Calculated properties

[MACE-MPA-0 (machine-learned potential)] Al2 Fe1 Mn1 (P4/mmm): shear modulus (Hill average) = 73.41 GPa, Young's modulus (Hill average) = 183.7 GPa, elastic constant C11 = 178.4 GPa, elastic constant C12 = 95.47 GPa, elastic constant C13 = 105.0 GPa, elastic constant C33 = 143.2 GPa
[SevenNet-0 (machine-learned potential)] Sb2ZrO5 (Cmc21): shear modulus (Hill average) = 22.37 GPa, Young's modulus (Hill average) = 54.40 GPa, Poisson's ratio (Hill average) = 0.216, longitudinal speed of sound in a polycrystal = 3.379 km/s, transverse speed of sound in a polycrystal = 2.035 km/s, elastic Debye temperature = 266.2 K
[PET-OMat-S (machine-learned potential)] Cd3HgS3Se (R3m): shear modulus (Hill average) = 16.42 GPa, Young's modulus (Hill average) = 44.37 GPa, elastic constant C11 = 76.64 GPa, elastic constant C12 = 38.41 GPa, elastic constant C13 = 33.68 GPa, elastic constant C33 = 82.54 GPa
[PET-MAD-S 1.6 (machine-learned potential)] Y3CuAl5 (P-62m): shear modulus (Hill average) = 50.92 GPa, Young's modulus (Hill average) = 123.6 GPa, elastic constant C11 = 126.7 GPa, elastic constant C12 = 41.88 GPa, elastic constant C13 = 47.92 GPa, elastic constant C33 = 117.3 GPa